{"compound": "rhombohedral ordered Cd0.5Zn0.5S0.75Se0.25", "space_group": "R3m", "method": "r²SCAN", "harmonic mean of the directional hole effective masses [m_e]": 0.370}
{"compound": "tetragonal Ti2Mo", "space_group": "I4/mmm", "method": "HSE06", "density of states within about 0.2 eV of the Fermi energy [states/eV per atom]": 1.024, "mean carrier speed at the Fermi energy [10⁵ m/s]": 3.522}